Calculated properties

Formula  System  Functional  Remark  Energy of the uncleaved crystal above the bulk monoclinic phase (space group P21/c) [meV per cation]
free-standing ZrO<sub>2</sub> slab (parent phase: tetragonal P42/nmc, orientation: (100), cation layers: 8)  indexed on a 3.6 × 3.6 × 5.2 Å cell, with 3 × (O replaced by 2 F) on each face per 37 Å² cell  LDA on r²SCAN+rVV10 geometries  not checked against measurements  54.7